First-principles data

Calculations on atomic Si on the stepped Mo(321) surface (1.8 Si atoms/nm², most stable site) with rev-vdW-DF2 yield a vibrational frequency of Si in the fixed host (lowest of three modes) of 154 cm⁻¹, a vibrational frequency of Si in the fixed host (middle of three modes) of 246 cm⁻¹ and a vibrational frequency of Si in the fixed host (highest of three modes) of 288 cm⁻¹.